Computed values

monoclinic K2SnCd2Te4 (C2/m, No. 12) by r²SCAN+SOC -> formation energy -0.7 eV per atom
tetragonal Ti2Mo2Ru (I4/mmm, No. 139) by LDA -> DOS within ~0.2 eV of EF 0.495 states/eV per atom
hexagonal LaIrZn (P-6m2, No. 187), +2.4% uniaxial strain along [1-100] by PBEsol -> softest optical mode frequency at q = 0 (negative if unstable) 70.68 1/cm
tetragonal AgNi4Zn5 (P4/mmm, No. 123) by PBEsol -> C33 177.9 GPa, C44 92.48 GPa, VRH Poisson's ratio 0.328, longitudinal sound velocity vl (polycrystalline) 5.081 km s⁻¹, isotropic aggregate VS 2.571 km s⁻¹, Debye temperature from elastic constants 372.6 K
Pd2InCu3 (P4/mmm) by PBEsol (remark: without LO-TO splitting) -> ω_max(Γ) 209 1/cm
hexagonal diamond Si (P63/mmc, No. 194), +0.75% biaxial strain in the (0001) plane by HSE06 -> calculated minimum direct band gap 1.580 eV; vs measured: unstrained Si (Fd-3m): smallest direct gap 3.48 eV
Hf3TaN4 (Pmm2), +2.25% uniaxial strain along [100], other dimensions held by LDA -> calculated VBM–CBM gap 0.0 eV
RuPt (P4/mmm) by HSEsol -> DOS within ~0.4 eV of EF 0.955 states/eV per atom
NbIrPb (F-43m) by PET-MAD-S 1.6 (machine-learned potential) -> longitudinal sound velocity vl (polycrystalline) 4.304 km s⁻¹, isotropic aggregate VS 2.143 km s⁻¹, Debye temperature from elastic constants 260.4 K
tetragonal PdNi4Zn5 (P4/mmm, No. 123) by HSE06 -> DOS within ~0.2 eV of EF 0.227 states/eV per atom
SnSi3CGe3 (Amm2) by PBEsol -> formation energy 0.4 eV per atom
rhombohedral KLa2FeO6 (R-3, No. 148) by PBEsol -> C33 124.7 GPa, C44 20.18 GPa, maximum local spin moment 2.276 μ_B, VRH Poisson's ratio 0.338, longitudinal sound velocity vl (polycrystalline) 4.181 km s⁻¹, isotropic aggregate VS 2.068 km s⁻¹
MgZn2N2 (P-3m1), +1% biaxial strain in the (0001) plane by PET-OMat-S+D3(BJ) (machine-learned potential) -> mean atomic volume 11 Å3/atom
ScHfSbO6 (P312) by HSE06 -> calculated minimum direct band gap 4.930 eV
cubic Y6AlGaN2 (Fm-3m, No. 225), +2.25% shear strain between [110] and [001] by r²SCAN -> DOS within ~0.2 eV of EF 0.384 states/eV per atom, elastic strain energy 2.321 meV/atom, shear stress σs 1.533 GPa
Ag2HgGeTe4 (I-42m), +1% biaxial strain in the (100) plane by HSE06 -> mean atomic volume 33 Å3/atom